Computed values

* MoSeTe in P-3m1, #164: r2SCAN+D4 volume 23.2 Å³ per atom
* Mo$_{3}$S$_{4}$Se$_{2}$ in C2/c, #15: r²SCAN volume 20.0 Å³ per atom
* AlCoRh$_{2}$ in Fm-3m, #225: r²SCAN volume 13.0 Å³ per atom
* NaLiHg2 in P4/mmm: r²SCAN volume 21.3 Å³ per atom